Calculated properties

[r2SCAN+rVV10] antipolar orthorhombic (Pbca) ZrO2 with Y on 6.25% of the cation sites and compensating vacancies on 1.56% of the O sites, with the dopants filling adjacent cation planes in turn, normal to the polar phase's c axis, fully relaxed Zr30Y2O63 supercell: average Bader charge of Y = 2.22 e, average Bader charge of Zr = 2.69 e, average Bader charge of O = -1.35 e
[r2SCAN+rVV10] P21/c-phase HfO2 with 6.25% of the cation sites taken by Y and 3.12% of the anion sites taken by F, cell and ions relaxed to zero stress, single Hf30Y2O62F2 SQS cell: average Bader charge of Y = 2.25 e, average Bader charge of Hf = 2.72 e, average Bader charge of O = -1.36 e, average Bader charge of F = -0.81 e